Simulation summary

1. NH2-terminated α-cristobalite SiO2(101) (4.9 groups per nm²), reaction N-H* + WF6 → N-WF5* + HF (first ligand exchange), cell area 1.63 nm²: transition-state theory on HSE06-D3(BJ)//r2SCAN+rVV10 (remark: r2SCAN+rVV10 missed its lab check on barriers; the products lie above the transition state; the surface is metastable, as it has a lower form) log10 of the rate of crossing the barrier in s⁻¹ (from the gas at 1 Torr, per free site, 100 °C) 1.7, log10 of the rate of crossing the barrier in s⁻¹ (from the gas at 1 Torr, per free site, 200 °C) 1.2, log10 of the rate of crossing the barrier in s⁻¹ (from the gas at 1 Torr, per free site, 300 °C) 1.0, log10 of the rate of crossing the barrier in s⁻¹ (from the gas at 1 Torr, per free site, 400 °C) 0.8, log10 of the rate constant of crossing the barrier in s⁻¹ (from the adsorbed state, 100 °C) 3.7, log10 of the rate constant of crossing the barrier in s⁻¹ (from the adsorbed state, 200 °C) 5.6